pyrite-type PdSe$_2$(001), 6.3 Å film | DFT-LDA | electronic DOS in a window of about ±0.2 eV centered on the Fermi energy: 0.272 states/eV per atom
Li$_3$Cl$_2$I(110) [I4/mmm, No. 139], 8.2 Å film | r²SCAN (remark: doubtful) | avg. NN distance r$_{NN}$: 2.525 angstrom | shortest interatomic distance d$_{min}$: 2.376 angstrom
SnSi5 [Imm2], (010) surface, 17.8 Å film, hydrogen-capped | GGA-PBEsol | calculated direct gap E$_g$,dir: 0.417 eV
Fe$_2$SiP [Pmc2$_1$, No. 26] | GGA-PBE | calculated VBM–CBM gap: 0.00 eV
Sn$_2$Ge$_3$Si$_3$ [P1, No. 1], P$_\text{Ge}$ defect (site 2 of 6), 1 in 12 | GGA-PBE | electronic DOS in a window of about ±0.4 eV centered on the Fermi energy: 0.124 states/eV per atom
LaGdPt$_2$Bi$_2$ [P$\bar{4}$m2, No. 115] | r²SCAN | total magnetic moment per atom: 1.17 Bohr magnetons per atom
TaNbC [P3m1] | GGA-PBEsol | formation enthalpy: -0.61 eV/atom
MoSi2-type Ti$_2$Pd(110), 11.0 Å film | DFT-LDA | electronic DOS in a window of about ±0.2 eV centered on the Fermi energy: 1.270 states/eV per atom
wurtzite GaP(10$\bar{1}$0) [P6$_3$mc, No. 186], 16.8 Å film | GGA-PBE | ionization potential: 5.22 eV [observed: GaP (F-43m): ionisation energy = 6.05 eV]
CdHg$_2$Se$_3$(11$\bar{2}$0) [P3m1, No. 156], 4.3 Å film | GGA-PBEsol | conduction band minimum below the vacuum level: 4.10 eV
AlN(10$\bar{1}$0), 5.4 Å film | SCAN | calculated direct gap E$_g$,dir: 3.120 eV [observed: bulk AlN (adamantine, P63mc): band gap = 6.2 eV (300 K)]
Sc$_2$Al(11$\bar{2}$0) [P6$_3$/mmc, No. 194], 7.3 Å film | GGA-PBE | calculated VBM–CBM gap: 0.00 eV